r2SCAN+rVV10 run on Rh2SnAs (P21/m), (001)-oriented surface finished: surface energy = 1.64 J/m2